Within GGA-PBEsol, α-ThSi2-type SrSi₂ (+1.5% equibiaxial strain in (001), other strain components zero) is found to have an avg. NN distance rNN of 2.617 Å, a shortest bond length from Si to its first coordination sphere of 2.333 Å and a distance from silicon to the furthest atom in its first coordination sphere of 2.491 Å. Co4GePt (space group P-6m2) (on the lattice of Co4GeSi) was studied in GGA-PBE, where its avg. NN distance rNN equals 2.342 Å and its average Pt-site bond length (11 nearest neighbors) equals 2.485 Å. tetragonal SrSnO₃ (space group I4/mcm) (with the lattice vectors of SrRuO₃) was studied in GGA-PBEsol, where its avg. NN distance rNN equals 2.083 Å and its average Sn-site bond length (6 nearest neighbors) equals 1.990 Å. rhombohedral VNiSi₄ (space group R3̄m) (with the lattice vectors of TiNiSi₄) was studied in GGA-PBEsol, where its avg. NN distance rNN equals 2.392 Å and its average V-site bond length (8 nearest neighbors) equals 2.572 Å. cubic MgMn₂S₄ (space group Fd3̄m) (ε = -4.5% along [110], all other strain components zero) was studied in DFT-LDA, where its avg. NN distance rNN equals 2.276 Å, its shortest bond length from Mg to its first coordination sphere equals 2.319 Å and its distance from magnesium to the furthest atom in its first coordination sphere equals 2.323 Å. Within r²SCAN, HfZrSi2O8 (space group P2) (on the lattice of HfTiSi2O8) is found to have an avg. NN distance rNN of 1.778 Å and an average Zr-site bond length (6 nearest neighbors) of 2.040 Å. trigonal TaNb₂WC₂ (space group P3m1) (-3% equibiaxial strain in (0001), other strain components zero) was studied in GGA-PBE, where its avg. NN distance rNN equals 2.140 Å, its shortest bond length from W to its first coordination sphere equals 2.110 Å and its distance from tungsten to the furthest atom in its first coordination sphere equals 2.110 Å. orthorhombic Ti₂NbCo₉ (space group Cmmm) (ε = +3.6% along [100], all other strain components zero) was studied in r²SCAN, where its avg. NN distance rNN equals 2.503 Å, its shortest bond length from Nb to its first coordination sphere equals 2.536 Å and its distance from niobium to the furthest atom in its first coordination sphere equals 2.609 Å. Within GGA-PBE, rhombohedral Ti₂CN (space group R3̄m) (-3% equibiaxial strain in (0001), other strain components zero) is found to have an avg. NN distance rNN of 2.092 Å, a shortest bond length from N to its first coordination sphere of 2.089 Å and a distance from nitrogen to the furthest atom in its first coordination sphere of 2.120 Å. A15 Nb3Pt (space group Pm-3n) (+2% biaxial strain in the (001) plane, other dimensions held) was studied in r²SCAN, where its avg. NN distance rNN equals 2.686 Å, its shortest bond length from Pt to its first coordination sphere equals 2.902 Å and its distance from platinum to the furthest atom in its first coordination sphere equals 2.945 Å. Within r²SCAN, Pd2Au3Ag (space group C2/m) (+1% biaxial strain in the (001) plane, other dimensions held) is found to have an avg. NN distance rNN of 2.854 Å, a shortest bond length from Au to its first coordination sphere of 2.851 Å and a distance from gold to the furthest atom in its first coordination sphere of 2.949 Å. Al4HfC4 (space group P-3m1) (on the lattice of Al4TiC4) was studied in GGA-PBE, where its avg. NN distance rNN equals 2.014 Å and its average Hf-site bond length (6 nearest neighbors) equals 2.328 Å.